Q: What does r2SCAN+rVV10 give for K3NaNp2S6 (C2/m)?
A: The largest magnetic moment from the spin density integrated over an atomic sphere is 2.94 μB.